Computed values

Task: estimate the r2SCAN+U result for the (0 0 1) facet of lepidocrocite (iron(III) oxide-hydroxide) (Cmcm, orthorhombic) (remark: perhaps lowered by a distortion).
Answer: E_surf 0.68 J m⁻²
As measured, FeO2H (lepidocrocite (γ), Cmcm) has a mean surface energy of 0.62 J/m² (surface enthalpy, unhydrated surface).

Task: estimate the r2SCAN meta-GGA result for ScZr2N3 (Immm, orthorhombic).
Answer: phonon-limited resistivity at room temperature along the most conductive direction (r2SCAN, with any spin-orbit correction) 11.63 μΩ cm

Task: estimate the HSEsol result for Ca5Te4S (I-4m2).
Answer: calculated electronic band gap 3.46 eV

Q: What does HSE06 hybrid DFT give for Mg3MnTe4 (Pmm2, orthorhombic)?
A: The calculated electronic band gap is 3.25 eV.

Task: estimate the r2SCAN meta-GGA result for CuZn2AlTe4 (I-42m, tetragonal).
Answer: E_form -0.50 eV per atom

Task: estimate the r2SCAN meta-GGA result for Ti6Ga4N (C2221, orthorhombic).
Answer: bulk modulus B0 132 GPa

Task: estimate the Boltzmann equation in r2SCAN, with Ga's mass set to 27 result for GaSiO3 (P-31m, trigonal) (temperature: 300, mass of: Ga, mass: 27.0).
Answer: r2SCAN Boltzmann-transport lattice thermal conductivity κ_lat at room temperature, averaged over x, y and z, with the mass of one element artificially changed 37.32 W m⁻¹ K⁻¹, phonon thermal conductivity κph in the highest-κ direction at room temperature, from the Boltzmann equation with r2SCAN and a modified mass for one element 40.14 W m⁻¹ K⁻¹, minimum over directions of the lattice thermal conductivity κl at room temperature from r2SCAN Boltzmann transport with mass substitution on one element 31.68 W m⁻¹ K⁻¹, lattice thermal conductivity anisotropy κ_max/κ_min at room temperature with one element's mass changed (BTE, r2SCAN) 1.27, isotopically pure average lattice thermal conductivity at room temperature (r2SCAN, BTE, one element's mass changed) 37.61 W m⁻¹ K⁻¹ and mean phonon Γ/ω at room temperature (r2SCAN BTE, atomic mass of one species altered) 0.88 %

Q: What does r2SCAN meta-GGA give for ScTiRu2 (Fm-3m)?
A: The shear modulus is 85 GPa and the Young's modulus is 222 GPa.

Q: What does Boltzmann equation in PBEsol give for Ca6HfS8 (Fm-3m, cubic) (temperature: 300)?
A: The mean κL at room temperature (BTE, PBEsol) is 5.58 W m⁻¹ K⁻¹, the phonon thermal conductivity κph in the direction where it is lowest, from the Boltzmann equation with the PBEsol functional at room temperature is 5.58 W m⁻¹ K⁻¹, the lattice thermal conductivity anisotropy κ_max/κ_min at room temperature (PBEsol, BTE) is 1.00, the average phonon linewidth-to-frequency ratio at room temperature from the Boltzmann transport equation with PBEsol is 1.03 % and the fraction of lattice thermal conductivity due to wave-like tunneling at room temperature from the Boltzmann transport equation with PBEsol is 6.70 %.

Q: What does r2SCAN meta-GGA give for AgAlSnSe4 (I-4, tetragonal)?
A: The E_form is -0.60 eV per atom.

Task: estimate the perturbation theory (r2SCAN) result for Ga4GeSb2S (I-42m, tetragonal).
Answer: high-frequency dielectric constant used as input to AMSET 14.0

Task: estimate the r2SCAN meta-GGA result for the (11-21) surface of Pd4Cu3Al2 (P-3m1).
Answer: work function Φ 4.51 eV

Task: estimate the r2SCAN meta-GGA result for ordered Zr0.75Ti0.25O2 (P-43m, cubic).
Answer: lattice thermal conductivity along the most conductive direction at room temperature (BTE, r2SCAN) 4.95 W m⁻¹ K⁻¹

Q: What does r2SCAN meta-GGA give for VW3(1 1 2) (Immm, orthorhombic)?
A: The work function Φ is 4.81 eV.

Q: What does RPBE against the same structure relaxed again give for NaCl-type scandium monosulfide (compare: structure)?
A: The DFT-RPBE total energy minus that of the lower structure reported for this attempt is 19 meV/atom.

Task: estimate the r2SCAN meta-GGA result for Pd2Bi (I4/mmm, tetragonal).
Answer: atomic volume 18.6 Å3/atom

Task: estimate the r2SCAN meta-GGA result for Zn2AsI (I-42d, tetragonal).
Answer: magnetic moment 0.00 μ_B/atom

Q: What does r2SCAN, on the structure from r2SCANh give for cadmium telluride?
A: The ε∞ (r2SCAN) is 7.52.
When CdTe (F-43m) is measured, the electronic permittivity is 7.1 (zincblende, 300 K).

Q: What does r2SCAN meta-GGA give for Sc2Hf3N4 (C2/m, monoclinic)?
A: The E_form is -1.83 eV per atom.

Q: What does r2SCAN+rVV10 give for CuHg2BS4 (I-42m)?
A: The E_form is -0.28 eV per atom.

Task: estimate the r2SCAN+rVV10 result for Hg2ZnSe3(2 2 -1) (Cc, monoclinic).
Answer: E_surf 0.43 J m⁻²

Q: What does r2SCAN meta-GGA give for Li4Sm3Ge4 (Immm)?
A: The mass per unit volume is 5.93 g/cm3, the decomposition energy ΔEd (compound minus competing phases) is -9 meV/atom and the density of states at the Fermi level is 0.23 per eV per atom.

Task: estimate the r2SCAN+U+rVV10, with HSE06's ε∞ result for Li8Fe4O11 (P1, triclinic).
Answer: highest phonon frequency at Γ with the non-analytical term correction 729 cm-1

Q: What does r2SCAN meta-GGA give for LiGaS2 (Pna21)?
A: The lattice thermal conductivity along the most conductive direction at room temperature (BTE, r2SCAN) is 13.49 W m⁻¹ K⁻¹.

Q: What does r2SCAN meta-GGA give for Th2AlH4 (I4/mcm, tetragonal)?
A: The second-highest principal plasma energy divided by the highest is 0.73, the total solar absorptance of a smooth, flat surface is 43 %, the light transmittance τv of a layer of thickness 200 nm under daylight illumination is 0.00 %, the −Re(ε)/Im(ε) at a wavelength of 555 nm is 0.42, the spectral reflectance at 555 nm is 59 % and the polarised reflectance contrast ΔR at 555 nm is 18 points.

Q: What does r2SCAN+rVV10, without spin-orbit coupling, over all directions give for InSbTe3 (R3m, rhombohedral)?
A: The me* is 0.21 m0.

Q: What does r2SCAN meta-GGA give for C15 CaNi2 (Fd-3m, cubic)?
A: The atomic volume is 15.0 Å3/atom.

Q: What does r2SCAN meta-GGA give for GdV6Sn6 (P6/mmm, hexagonal)?
A: The bulk modulus B0 is 89 GPa.

Q: What does r2SCAN+U with the gap of HSE06, with independent particles give for CuCd(AsO4)(OH) (Pnma)?
A: The film extinction coefficient at 248 nm is 0.28 and the refractive index n of the film at 248 nm is 2.20.

Q: What does r2SCAN meta-GGA give for CaMg2F6 (P42/mnm)?
A: The atomic volume is 12.4 Å3/atom.

Q: What does r2SCAN meta-GGA give for FeCo (Fd-3m, cubic)?
A: The shear modulus is 110 GPa and the Young's modulus is 279 GPa.

Task: estimate the strained cells' stresses (r2SCAN+rVV10) result for ordered Mg2Ge0.5Si0.5 (R-3m, rhombohedral) (temperature: 300, bands: hse06, carriers: holes, doping: 19).
Answer: longitudinal modulus used as AMSET input 125 GPa